- Al$_{3}$YO$_{6}$ (space group R3, rhombohedral), +0.8% [0001] uniaxial strain: r²SCAN mean transverse strain -0.139 %
- alpha-gallium nitride: GGA-PBE elastic Debye temperature 609.9 K; vs observed: Debye temperature = 600 K (298 K)
- Ga2AlBN4 (space group Cm): GGA-PBE (remark: doubtful: it includes the strain energy of another functional's geometry) energy of formation -0.55 eV/atom
- Al$_{2}$Ga$_{4}$N$_{3}$P$_{3}$ (space group P3m1, trigonal), under 6 GPa: GGA-PBEsol lattice constant a 3.440 Å, lattice constant c 17.13 Å, density 4.425 g/cm³, mean distance to the nearest neighbour 2.064 Å, shortest distance from Al to its first shell of neighbours 2.030 Å, longest distance from Al to its first shell of neighbours 2.309 Å
- In2CS (space group P3m1): PET-OMat-S (machine-learned potential) volume 21.4 Å³/atom
- rock-salt SnSb (space group Fm-3m): GGA-PBE energy of formation 0.01 eV/atom
- PbSi2C3 (space group P63mc), +1.5% biaxial strain in the (11-20) plane: GGA-PBEsol volume 13.0 Å³/atom
- MoWSe$_{6}$ (space group P4mm, tetragonal): vdW-DF-cx (remark: doubtful: it relaxed to a cell whose proportions differ from the given one's by over 8%) energy of formation 0.25 eV/atom
- WTiTe$_{8}$ (space group P422, tetragonal): GGA-PBEsol density 7.428 g/cm³, mean distance to the nearest neighbour 2.816 Å, lattice constant a 6.447 Å, lattice constant c 6.738 Å, mean distance from the Ti site to its 8 nearest neighbours 2.853 Å
- Hf$_{3}$S$_{4}$Se$_{2}$ (space group P$\bar{3}$m1, trigonal), (0001) biaxial strain, ε = -1%: PBE+D3(BJ) strain normal to the (0001) plane 0.443 %
- AlInCu$_{2}$Se$_{4}$ (space group P$\bar{3}$m1, trigonal), +1.5% [11$\bar{2}$0] uniaxial strain: PET-MAD-S 1.6 (machine-learned potential) volume 24.2 Å³/atom
- bct tin (space group I4/mmm, tetragonal): WC density of states within about 0.2 eV of the Fermi level 0.537 states/eV per atom, mean Fermi velocity 14.94 10⁵ m/s, shear modulus (Hill average) 13.94 GPa, Young's modulus (Hill average) 38.47 GPa, elastic constant C11 62.21 GPa, elastic constant C12 47.58 GPa; vs observed: Sn (β (tetragonal), I41/amd): Young's modulus = 44 GPa; Sn (β-Sn (white), I41/amd): shear modulus = 19.9 GPa
- NiCo$_{2}$Mn (space group P4/mmm, tetragonal): optB88-vdW theoretical band gap 0.00 eV
- Mo$_{2}$S$_{3}$Te (space group P3m1, trigonal): GW (G₀W₀@PBE) theoretical band gap 0.75 eV
- MnCoW2O8 (space group P2), -2.25% uniaxial strain along [001]: CHGNet 0.3.0 (machine-learned potential) energy relative to the unstrained cell 2.124 meV/atom, uniaxial stress, positive in tension -2.559 GPa
- Cr2CN (space group R-3m), spins alternating (11-20) planes: GGA-PBE net moment 0.00 μB/atom